Computed values

| crystal | case | functional | remark | result |
|---|---|---|---|---|
| 4H-carborundum | defect pair of a S dopant on a C site and a vanadium dopant on a Si site, 4H polytype, charge 0, spin 3/2, on the quasi-cubic site of C and the quasi-cubic site of Si, about Cs symmetry, nucleus: V with 4 C at 2.02 to 2.49 Å and 1 S at 2.30 Å, part of the defect and with the most spin | HSE06 | not checked against measurements; the sign means little, as η is near 1 | ⁵¹V quadrupolar coupling constant 7.77 MHz; ηQ 0.99 |
| amorphous InGaZnO4 with a surface OH density of 6.9 nm⁻² | band of the W-O stretch of O bonded to Ga and W (mixed with the Ga-O stretch of O bonded to Ga and W; one mode per cell) at the reacting site after the step O-WF5* + H2O → O-WF4(OH)* + HF (earlier: WF6 binds at O-H and loses F as HF), 1.2 nm² cell | r2SCAN+rVV10 | not checked against measurements; one small patch, and a learned potential made the glass; the product may have lower forms | infrared intensity I⊥ (per cell, field perpendicular to the surface plane) 30 km/mol |
| one oxygen atom on suspended monolayer 1H-MoS2 with a single top-side sulfur vacancy | - | r2SCAN+rVV10 | bonds of the sheet break open; the guest pulls one of the sheet's atoms from its place; assumes that the spin changes freely | zero-point correction to the barrier to pass through the sheet from where it lands (from above) -0.02 eV |
| amorphous In-Ga-Zn oxide (In:Ga:Zn = 1:3:2) | O atom (neighbours Ga at 1.85 Å (which has 4 O), Zn at 1.88 Å (4 O), Ga at 1.92 Å (4 O)), defect-free, quenched sample 8, 1 eV broadening, energy scale calibrated to ZnO's measured peak | LAK with a full core hole on r2SCAN geometries | such values missed their lab check; a learned potential made the glass | O K-edge onset energy (σ = 0.25 Mb) 532.83 eV; center of gravity of the O K-edge absorption from 528 to 548 eV 538.63 eV; position of the 1st of 3 absorption peaks at the O K edge 534.9 eV; O K-edge XAS peak position (peak 2 of 3) 537.9 eV; position of the 3rd of 3 oxygen K-edge X-ray absorption peaks 545.1 eV |
| gallium mononitride | defect pair of a Ge dopant on a Ga site and the N vacancy, charge +1, spin 1/2, about C3v symmetry, nucleus: Ga with 3 N at 1.94 Å, 3.19 Å from the atom with the most spin, mean of 3 alike | r2SCAN on HSE06 geometries | the isotropic part lacks core polarization; in a test radical the isotropic part was over 25% off the all-electron value | isotropic hf interaction constant a of ⁶⁹Ga 294 MHz; ⁶⁹Ga anisotropic hyperfine parameter b (A∥ = a + 2b) 16.8 MHz |
| HCl adsorbed on Si-terminated NiSi2(111) precovered with 7.8 H per nm² | 1.15 nm² cell | rev-vdW-DF2 | this method missed its lab check on clean surfaces | chemisorption or physisorption energy (negative if bound) -0.15 eV; adsorption energy relative to that on the clean surface (positive = destabilized) 0.04 eV |
| diffusion of the Ti vacancy along the Σ5 (001) twist grain boundary in rock-salt TiN | - | RPBE | not checked against measurements | segregation energy relative to the same defect in bulk TiN (negative = favourable) -0.87 eV |
| reaction Al(C2H5)2(Cp)* → Al(C2H5)2* + (Cp)* on Al/Cu-terminated η2-CuAl(001) (axes b < c < a) | - | optB88-vdW//rev-vdW-DF2 | the same calculation in rev-vdW-DF2 missed its lab check; an adsorbate's ring lies on the surface, and has nearly left its metal | activation barrier relative to the adsorbed reactant 0.35 eV |
| a free-standing (-111) film of 6 cation layers cut from monoclinic (P21/c) ZrO2 | bare, doped with 1 Ce for Zr per 44 Å² cell, dopants in the outermost cation layer | r2SCAN+rVV10 | not checked against measurements | mean change on doping in the bond vectors of cation layer 1, counted from the face near the dopants 0.14 Å; mean change on doping in the bond vectors of cation layer 2, counted from the face near the dopants 0.03 Å; mean change on doping in the bond vectors of cation layer 3, counted from the face near the dopants 0.01 Å; mean change on doping in the bond vectors of cation layer 4, counted from the face near the dopants 0.00 Å; mean change on doping in the bond vectors of cation layer 5, counted from the face near the dopants 0.00 Å; mean change on doping in the bond vectors of cation layer 6, counted from the face near the dopants 0.01 Å |
| monoclinic hafnium(IV) oxide | defect pair of a Sr dopant on a Hf site and a Ti dopant on a Hf site, charge -1, spin 1/2, about C1 symmetry, nucleus: Sr with 7 O at 2.27 to 2.55 Å, part of the defect, 4.45 Å from the atom with the most spin | DD-PBE0 on HSE06 geometries | this charge is never the stable one; the isotropic part lacks core polarization | isotropic hyperfine interaction constant A_iso for ⁸⁷Sr -8.02 MHz; ⁸⁷Sr anisotropic hyperfine coupling b (A∥ = a + 2b) -2.16 MHz |
| cubic SrTiO3 (Pm-3m) doped with Ce on 12.5% of the Ti sites (2.1×10²¹ cm⁻³) | periodic array of neutral dopants, at the undoped r2SCAN lattice, no spin-orbit coupling | HSE06 on r2SCAN geometries | not checked against measurements | computed Eg (undoped host) 3.307 eV |
| amorphous Ga-Zn-O with Ga:Zn = 5:1 | Ga atom (bonded to 5 O; 3.86 Å from the defect) at an O vacancy (charge 0; the missing O was bonded to 2 Ga and 1 Zn; nearest metals Ga at 1.3 Å, Zn at 1.8 Å, Ga at 2.4 Å, Ga at 2.9 Å and Zn at 3.5 Å) | HSE06 on r2SCAN geometries | such values missed their lab check; a learned potential made the glass | quadrupole interaction constant C_Q of the ⁷¹Ga nucleus 10.2 MHz |